Computed values

Ti3V(0 0 1) surface (space group #63), 8.5 Å film / hybrid DFT (HSE06) / E_vac − E_F: 4.1 eV